Compound  Space group  Case  Functional  Result  lab value
Ca1 H1 O4 V1  P1  -  r2SCAN  ρ_calc 3.07 g/cm³; energy relative to the most stable decomposition products 17 meV per atom; cohesive energy per atom 5.50 eV/atom  -
C1 O1 Sc2  I4_1/amd  -  HSE06+D3  ρ_calc 4.27 g/cm³; energy relative to the most stable decomposition products -88 meV per atom  -
Cu1 Nd1 O2  P6_3/mmc  -  r2SCAN  ρ_calc 5.78 g/cm³; energy relative to the most stable decomposition products 38 meV per atom  -
yttrium oxybromide (YOBr)  P4/nmm  -  r²SCAN+D4  ρ_calc 5.00 g/cm³; energy relative to the most stable decomposition products -98 meV per atom  -
NaAlSi  P4/nmm  -  r2SCAN  ρ_calc 2.10 g/cm³; energy relative to the most stable decomposition products -102 meV per atom; cohesive energy per atom 3.26 eV/atom; density of states at the Fermi level 0.13 per eV per atom  -
Al6 La1 Sr1  Amm2  -  r2SCAN  ρ_calc 3.47 g/cm³; energy relative to the most stable decomposition products 18 meV per atom; cohesive energy per atom 3.78 eV/atom; density of states at the Fermi level 0.33 per eV per atom  -
Cs2PdBr4F2  I4/mmm  -  r²SCAN+rVV10  ρ_calc 4.49 g/cm³; energy relative to the most stable decomposition products 67 meV per atom; cohesive energy per atom 3.05 eV/atom  -
KIr2P2  I4/mmm  -  r2SCAN  ρ_calc 7.96 g/cm³; cohesive energy per atom 5.12 eV/atom; density of states at the Fermi level 0.22 per eV per atom  -
Co1 Ga5 Gd1  P4/mmm  -  r2SCAN  ρ_calc 7.84 g/cm³; energy relative to the most stable decomposition products -11 meV per atom; cohesive energy per atom 3.71 eV/atom; density of states at the Fermi level 0.27 per eV per atom  -
alpha-tin monosulfide  -  -  r2SCAN  ρ_calc 4.90 g/cm³; energy relative to the most stable decomposition products -79 meV per atom; cohesive energy per atom 3.60 eV/atom  density 5.22 g/cm³ (herzenbergite), cohesive energy 682 kJ/mol (heats of formation)
ScRh2Te4  C2/m  -  r2SCAN  ρ_calc 7.27 g/cm³; energy relative to the most stable decomposition products 67 meV per atom; cohesive energy per atom 4.16 eV/atom; density of states at the Fermi level 0.74 per eV per atom  -
Bi1 Ca1 Pd6  Fm-3m  -  r2SCAN  ρ_calc 10.84 g/cm³; energy relative to the most stable decomposition products -12 meV per atom; cohesive energy per atom 4.04 eV/atom; density of states at the Fermi level 0.27 per eV per atom  -
modderite (cobalt arsenide)  -  -  r2SCAN  ρ_calc 8.42 g/cm³; energy relative to the most stable decomposition products 17 meV per atom; cohesive energy per atom 3.99 eV/atom; density of states at the Fermi level 0.35 per eV per atom  density 8.22 g/cm³ (orthorhombic, 298 K)
Cs1 Li3 Pt6  P6/m  -  r2SCAN  ρ_calc 11.45 g/cm³; energy relative to the most stable decomposition products 214 meV per atom; cohesive energy per atom 4.27 eV/atom; density of states at the Fermi level 0.41 per eV per atom  -
B2 Os2 Rh1 Y1  Cmmm  nonmagnetic calculation  r2SCAN  ρ_calc 12.40 g/cm³; cohesive energy per atom 6.88 eV/atom; density of states at the Fermi level 0.575 per eV per atom  -
F11 Sc6  R-3m  -  r²SCAN+rVV10  ρ_calc 1.57 g/cm³; energy relative to the most stable decomposition products 460 meV per atom; cohesive energy per atom 5.29 eV/atom; density of states at the Fermi level 0.09 per eV per atom  -
cubic SrVO3  Pm-3m  -  r2SCAN  ρ_calc 5.47 g/cm³; cohesive energy per atom 6.04 eV/atom; density of states at the Fermi level 0.273 per eV per atom  -
O6 Sb1 Sr2 Ta1  R3  -  r2SCAN  ρ_calc 6.02 g/cm³; energy relative to the most stable decomposition products 127 meV per atom; cohesive energy per atom 5.86 eV/atom  -
Gd1 Pd1 Sc1  P-62m  -  PBE  ρ_calc 7.24 g/cm³; energy relative to the most stable decomposition products 28 meV per atom; cohesive energy per atom 4.44 eV/atom; density of states at the Fermi level 1.35 per eV per atom  -
B4 Os3 Re1  P-6m2  -  PBEsol  ρ_calc 16.19 g/cm³; density of states at the Fermi level 0.27 per eV per atom  -
tetragonal dimolybdenum boride  -  -  r²SCAN+rVV10  ρ_calc 9.29 g/cm³; energy relative to the most stable decomposition products 23 meV per atom; cohesive energy per atom 6.44 eV/atom; density of states at the Fermi level 0.66 per eV per atom  density 9.31 g/cm³ (X-ray density)
As2 K2 Ni1  Cmcm  -  r²SCAN+rVV10  ρ_calc 3.71 g/cm³; energy relative to the most stable decomposition products -20 meV per atom; cohesive energy per atom 3.10 eV/atom  -
Ge1 Ni6 Si1 Sn2  Pmm2  -  PBEsol  ρ_calc 8.52 g/cm³; density of states at the Fermi level 0.49 per eV per atom  -
fluorite-type PtIn2  -  -  r²SCAN+rVV10  ρ_calc 10.89 g/cm³; energy relative to the most stable decomposition products -39 meV per atom; cohesive energy per atom 4.39 eV/atom; density of states at the Fermi level 0.36 per eV per atom  density 10.94 g/cm³ (damiaoite)